Computed values

* cubic Y2O3, Si dopant on an Y site (Si_Y), charge +2, spin 1/2, on the Y site with 6 O at a mean 2.28 Å, about C1 symmetry, nucleus: Y with 6 O at 2.19 to 2.43 Å, 2.31 Å from the atom with the most spin: DD-PBE0 on HSE06 geometries (remark: the isotropic part lacks core polarization) isotropic ⁸⁹Y hyperfine coupling a 5.35 MHz, axial ⁸⁹Y hyperfine coupling b (A∥ = a + 2b) 0.20 MHz